Ti6TaBi in Amm2 by r2SCAN -> n(Bi 6p) per atom summed over filled states 3.8, DOS-weighted average of E − E_F over occupied Bi 6p states -3.84 eV
LaYAg2 in P4/mmm by r2SCAN -> n(La 5d) per atom summed over filled states 2.4, DOS-weighted average of E − E_F over occupied La 5d states -1.94 eV, n(La 4f) per atom summed over filled states 0.2, DOS-weighted average of E − E_F over occupied La 4f states -1.61 eV, n(Y 4d) per atom summed over filled states 2.0, DOS-weighted average of E − E_F over occupied Y 4d states -1.65 eV
Bi2CuTiO6 in P21/c by r2SCAN+U -> n(Ti 3d) per atom summed over filled states 1.9, band center ε_3d − E_VBM of occupied Ti states -3.68 eV, n(O 2p) per atom summed over filled states 5.0, band center ε_2p − E_VBM of occupied O states -3.01 eV
LaNiIrSnP in P4/nmm by r2SCAN -> n(La 5d) per atom summed over filled states 2.3, DOS-weighted average of E − E_F over occupied La 5d states -3.02 eV, n(La 4f) per atom summed over filled states 0.2, DOS-weighted average of E − E_F over occupied La 4f states -2.05 eV, n(Ni 3d) per atom summed over filled states 8.8, DOS-weighted average of E − E_F over occupied Ni 3d states -2.32 eV
C16H16CoN2O4 in P-1 by r2SCAN+rVV10 -> n(N 2p) per atom summed over filled states 3.4, band center ε_2p − E_VBM of occupied N states -5.39 eV, n(H 1s) per atom summed over filled states 0.7, band center ε_1s − E_VBM of occupied H states -6.33 eV, n(Co 3d) per atom summed over filled states 7.2, band center ε_3d − E_VBM of occupied Co states -1.86 eV
SrPd2Sn2 in I4/mmm by r2SCAN -> n(Pd 4d) per atom summed over filled states 9.4, DOS-weighted average of E − E_F over occupied Pd 4d states -3.17 eV, n(Sn 5s) per atom summed over filled states 1.5, DOS-weighted average of E − E_F over occupied Sn 5s states -7.58 eV, n(Sn 5p) per atom summed over filled states 3.0, DOS-weighted average of E − E_F over occupied Sn 5p states -2.75 eV
Ba5Sb2O2 in C2/m by r2SCAN+rVV10 -> n(O 2p) per atom summed over filled states 5.3, band center ε_2p − E_VBM of occupied O states -2.58 eV
Ba2PtRhO6 in C2/m by r2SCAN -> n(Ba 5p) per atom summed over filled states 5.9, DOS-weighted average of E − E_F over occupied Ba 5p states -11.40 eV, n(Pt 5d) per atom summed over filled states 7.6, DOS-weighted average of E − E_F over occupied Pt 5d states -4.29 eV, n(Rh 4d) per atom summed over filled states 7.1, DOS-weighted average of E − E_F over occupied Rh 4d states -3.10 eV
Ba2InOsO6 in Fm-3m by r2SCAN -> n(Os 5d) per atom summed over filled states 5.2, band center ε_5d − E_VBM of occupied Os states -4.46 eV, n(O 2p) per atom summed over filled states 5.1, band center ε_2p − E_VBM of occupied O states -3.47 eV
La3Fe7B2 in R-3m by r2SCAN -> n(B 2p) per atom summed over filled states 2.8, DOS-weighted average of E − E_F over occupied B 2p states -3.33 eV
Y11Cu4Zn9 in Cmmm by r2SCAN -> n(Y 4d) per atom summed over filled states 2.5, DOS-weighted average of E − E_F over occupied Y 4d states -1.79 eV, n(Cu 3d) per atom summed over filled states 9.7, DOS-weighted average of E − E_F over occupied Cu 3d states -3.56 eV, n(Zn 3d) per atom summed over filled states 9.9, DOS-weighted average of E − E_F over occupied Zn 3d states -7.10 eV
Co2TaTe2 in Pnma by r2SCAN+rVV10 -> n(Co 3d) per atom summed over filled states 7.8, DOS-weighted average of E − E_F over occupied Co 3d states -2.30 eV, n(Ta 5d) per atom summed over filled states 4.1, DOS-weighted average of E − E_F over occupied Ta 5d states -3.06 eV, n(Te 5s) per atom summed over filled states 1.9, DOS-weighted average of E − E_F over occupied Te 5s states -11.83 eV
ReSi2O3(PO4)3 in P-1 by r2SCAN -> n(O 2p) per atom summed over filled states 5.0, band center ε_2p − E_VBM of occupied O states -3.22 eV
Tl3V5O14 in P31m by r2SCAN -> n(O 2p) per atom summed over filled states 4.7, band center ε_2p − E_VBM of occupied O states -2.55 eV
Cs3AcV2S8 in P-3m1 by r2SCAN+rVV10 -> n(Cs 5p) per atom summed over filled states 6.0, band center ε_5p − E_VBM of occupied Cs states -7.34 eV, n(Ac 6d) per atom summed over filled states 1.9, n(Ac 5f) per atom summed over filled states 0.6, band center ε_5f − E_VBM of occupied Ac states -2.58 eV, n(V 3d) per atom summed over filled states 3.7
BiCrSe3 in P2_1/m by r2SCAN+rVV10 -> n(Bi 6s) per atom summed over filled states 1.9, band center ε_6s − E_VBM of occupied Bi states -10.92 eV, n(Bi 6p) per atom summed over filled states 2.4, n(Cr 3d) per atom summed over filled states 4.7, band center ε_3d − E_VBM of occupied Cr states -2.53 eV, n(Se 4p) per atom summed over filled states 4.5
Gd5As2O10Br in C2/m by r2SCAN -> n(As 4p) per atom summed over filled states 1.8, band center ε_4p − E_VBM of occupied As states -4.12 eV, n(O 2p) per atom summed over filled states 4.9, band center ε_2p − E_VBM of occupied O states -2.78 eV, n(Br 4p) per atom summed over filled states 5.4, band center ε_4p − E_VBM of occupied Br states -2.09 eV
La2IrSi in Amm2 by r2SCAN -> n(Si 3p) per atom summed over filled states 2.9, DOS-weighted average of E − E_F over occupied Si 3p states -2.48 eV
Cu6Au3Ge in P2_1/m by r2SCAN -> n(Ge 4p) per atom summed over filled states 3.1, DOS-weighted average of E − E_F over occupied Ge 4p states -4.52 eV
LaPdSn2 in Cmcm by r2SCAN -> n(La 5d) per atom summed over filled states 2.1, DOS-weighted average of E − E_F over occupied La 5d states -2.15 eV, n(La 4f) per atom summed over filled states 0.2, DOS-weighted average of E − E_F over occupied La 4f states -1.51 eV, n(Pd 4d) per atom summed over filled states 9.3, DOS-weighted average of E − E_F over occupied Pd 4d states -3.60 eV
Mg2IrAg2 in I4/mmm by r2SCAN -> n(Ir 5d) per atom summed over filled states 8.7, DOS-weighted average of E − E_F over occupied Ir 5d states -2.13 eV, n(Ag 4d) per atom summed over filled states 9.9, DOS-weighted average of E − E_F over occupied Ag 4d states -4.98 eV
Mg3Ni5O8 in R-3m by r2SCAN+U -> n(Ni 3d) per atom summed over filled states 8.2, band center ε_3d − E_VBM of occupied Ni states -2.74 eV, n(O 2p) per atom summed over filled states 5.4, band center ε_2p − E_VBM of occupied O states -3.03 eV
Ca2Rh5ZnAs2 in P4/mbm by r2SCAN -> n(Rh 4d) per atom summed over filled states 8.5, DOS-weighted average of E − E_F over occupied Rh 4d states -2.52 eV, n(Zn 3d) per atom summed over filled states 10, DOS-weighted average of E − E_F over occupied Zn 3d states -7.03 eV, n(As 4s) per atom summed over filled states 1.6, DOS-weighted average of E − E_F over occupied As 4s states -12.76 eV
Ca8Pt2Au in Cm by r2SCAN -> n(Pt 5d) per atom summed over filled states 9.5, DOS-weighted average of E − E_F over occupied Pt 5d states -3.16 eV, n(Au 5d) per atom summed over filled states 9.9, DOS-weighted average of E − E_F over occupied Au 5d states -4.76 eV
CuAgGa in C2/m by r2SCAN -> n(Ga 4p) per atom summed over filled states 2.6, DOS-weighted average of E − E_F over occupied Ga 4p states -3.76 eV
La2Ni2Ga in Immm by r2SCAN -> n(La 5d) per atom summed over filled states 2.3, DOS-weighted average of E − E_F over occupied La 5d states -2.10 eV, n(La 4f) per atom summed over filled states 0.2, DOS-weighted average of E − E_F over occupied La 4f states -1.46 eV, n(Ni 3d) per atom summed over filled states 8.9, DOS-weighted average of E − E_F over occupied Ni 3d states -1.80 eV
BaCa3Ga2 in Cmmm by r2SCAN -> n(Ba 5p) per atom summed over filled states 6.0, DOS-weighted average of E − E_F over occupied Ba 5p states -14.56 eV, n(Ga 4s) per atom summed over filled states 1.7, DOS-weighted average of E − E_F over occupied Ga 4s states -5.79 eV, n(Ga 4p) per atom summed over filled states 3.2, DOS-weighted average of E − E_F over occupied Ga 4p states -1.05 eV
CoIn2Sn in Cmcm by r2SCAN -> n(Sn 5s) per atom summed over filled states 1.4, DOS-weighted average of E − E_F over occupied Sn 5s states -7.39 eV, n(Sn 5p) per atom summed over filled states 2.5, DOS-weighted average of E − E_F over occupied Sn 5p states -3.42 eV
LaPtGa2Al in Imm2 by r2SCAN -> n(La 5d) per atom summed over filled states 2.1, DOS-weighted average of E − E_F over occupied La 5d states -2.36 eV, n(La 4f) per atom summed over filled states 0.2, DOS-weighted average of E − E_F over occupied La 4f states -1.65 eV, n(Pt 5d) per atom summed over filled states 9.0, DOS-weighted average of E − E_F over occupied Pt 5d states -3.74 eV
Ba2ScAlTe5 in Cmc2_1 by r2SCAN+rVV10 -> n(Ba 5p) per atom summed over filled states 6.0, band center ε_5p − E_VBM of occupied Ba states -12.98 eV, n(Sc 3d) per atom summed over filled states 1.6, band center ε_3d − E_VBM of occupied Sc states -1.85 eV, n(Al 3p) per atom summed over filled states 1.9, n(Te 5s) per atom summed over filled states 1.8
BaLaCrTiO6 in Pmma by r2SCAN+U -> n(Ba 5p) per atom summed over filled states 5.9, band center ε_5p − E_VBM of occupied Ba states -11.21 eV, n(La 5d) per atom summed over filled states 1.1, band center ε_5d − E_VBM of occupied La states -3.65 eV, n(La 4f) per atom summed over filled states 0.2, band center ε_4f − E_VBM of occupied La states -2.59 eV
Ba2GaSi3 in Fmmm by r2SCAN -> n(Si 3p) per atom summed over filled states 3.3, DOS-weighted average of E − E_F over occupied Si 3p states -3.53 eV